Calculated properties

formula; system; theory; remark; thermodynamic energy threshold E_thr at 0 K [eV]
gas-phase ion-pair formation e⁻ + i-C3F7 → C3F6⁺ + F⁻ + e⁻; parent molecule: heptafluoroisopropyl radical; ωB97M-V//ωB97X-D3(BJ); not checked against measurements; 9.80
the gas-phase dissociative ionization e⁻ + PdCp → Pd + Cp⁺ + 2 e⁻; -; PBE0-D3(BJ)//ωB97X-D3(BJ); "not checked against measurements; a structure keeps a stray imaginary mode"; 10.11
gas-phase dissociative electron attachment e⁻ + GaH(OtBu) → Ga(OtBu) + H⁻; -; B2GP-PLYP-D3(BJ)//ωB97X-D3(BJ); not checked against measurements; 0.48
gas-phase dissociative ionization e⁻ + BH2(NHtBu) → BH2⁺ + NHtBu + 2 e⁻; -; CCSD(T)//ωB97X-D3(BJ); not checked against measurements; 14.05
gas-phase ion-pair formation e⁻ + GeCl4(py) → GeCl3(py)⁺ + Cl⁻ + e⁻; py: pyridine; ωB97M-V//ωB97X-D3(BJ); not checked against measurements; 5.53
dissociation of an isolated RuCl3Br molecule into RuCl2Br and Cl⁻ upon capture of a free electron; -; r2SCAN-D4//ωB97X-D3(BJ); "not checked against measurements; a ground state's spin is unsure"; -0.96
electron-impact fragmentation of AlCl2(NSi2H6) gas into a rearranged AlCl(NSi2H6)⁺ cation and the atomic anion Cl⁻; -; ωB97M-V//ωB97X-D3(BJ); not checked against measurements; 8.27
reaction AsCl2(NCO)(g) + e⁻ → AsCl(NCO)⁻(g) + Cl(g); -; B2GP-PLYP-D3(BJ)//ωB97X-D3(BJ); not checked against measurements; 1.33